Computed values

- F₂H₁₈N₂PdSi₆ [No. 12]: rVV10 computed Eg 2.0 eV